When an O atom (bonded to 3 In and 1 Zn; 3.56 Å from the defect) at interstitial H (charge -1; as a hydroxyl; nearest metals In at 2.7 Å, In at 2.8 Å, Ga at 3.2 Å, In at 3.5 Å and Zn at 3.5 Å) in melt-quenched amorphous InGaZnO4 (quench rate 270 K/ps) is calculated with LAK on r2SCAN geometries (remark: such values missed their lab check; a learned potential made the glass; it may ionize in a larger cell; metals trap two of the electrons, and in HSE06 such forms are almost never as stable as charge +1), the ¹⁷O quadrupolar coupling constant C_Q is -2.03 MHz.